Computed values

Sn2Ni3 [#166] / r2SCAN / width of hyperbolic range: 0.00 eV / mean interband ε2 from 800 to 2500 nm: 51
Sc2Co5B4 [Fmmm] / r2SCAN / width of hyperbolic range: 0.00 eV / mean interband ε2 from 800 to 2500 nm: 39
Ga4Pt4Sc3 [#71] / r2SCAN / width of hyperbolic range: 0.00 eV / mean interband ε2 from 800 to 2500 nm: 45
Pd2ZnIn [P4/mmm] / r2SCAN / width of hyperbolic range: 0.00 eV / mean interband ε2 from 800 to 2500 nm: 14
Al4Au2Ca3 [#12] / r2SCAN / width of hyperbolic range: 0.00 eV / mean interband ε2 from 800 to 2500 nm: 33
La2AgSn [P4/mmm] / r2SCAN / width of hyperbolic range: 0.00 eV / mean interband ε2 from 800 to 2500 nm: 29
Mg5Rh6As [Immm] / r2SCAN / width of hyperbolic range: 0.00 eV / mean interband ε2 from 800 to 2500 nm: 27
SrHf4Se8 [R-3m] / r2SCAN+rVV10 / width of hyperbolic range: 0.84 eV / mean interband ε2 from 800 to 2500 nm: 0.56
Zn5Rh2Y4 [#10] / r2SCAN / width of hyperbolic range: 0.00 eV / mean interband ε2 from 800 to 2500 nm: 41
hexagonal ZrP [P63/mmc] / r2SCAN / width of hyperbolic range: 0.00 eV / mean interband ε2 from 800 to 2500 nm: 34
Mg8Cu2In [C2/m] / r2SCAN / width of hyperbolic range: 0.00 eV / mean interband ε2 from 800 to 2500 nm: 65
MgNi4Si2 [I4/mcm] / r2SCAN / width of hyperbolic range: 0.00 eV / mean interband ε2 from 800 to 2500 nm: 30